Compound	Symmetry	Theory	Remark	Energy of mixing ΔE_mix (reference states: PdNi4 and PtNi4, both in space group R-3m) [meV atom⁻¹]
monoclinic Pd2PtNi12	C2/m	GGA-PBEsol	doubtful: it includes the strain energy of another functional's geometry	-2.074